First-principles data

r2SCAN with semicore states gives an O atom (bonded to 2 In and 2 Zn at 2.07 to 2.17 Å) in InGaZnO$_{4}$ (amorphous, low density, 5.53 g/cm³) (pristine structure from quench run 5) (remark: such values missed their lab check; a learned potential made the glass) a ¹⁷O quadrupolar coupling constant C_Q of 4.30 MHz.
transition-state theory on ωB97M-V//r2SCAN+rVV10 predicts that H2 adsorbed on methylated amorphous SiO2 (a model of SiOCH), with 2.8 Si-CH3 and 1.4 OH per nm², carrying the product of O-H* + Ru(EtCp)2 → O-Ru(EtCp)* + EtCpH (cell footprint 1.45 nm², gas pressure set to 10 Pa) (remark: not checked against measurements; one patch of a glass that a learned potential made; the precursor's own reaction is doubtful; the slab may have a lower form) has a log10 θ$_{eq}$ of the intact molecule at 250 °C, neglecting reactions of -6.3.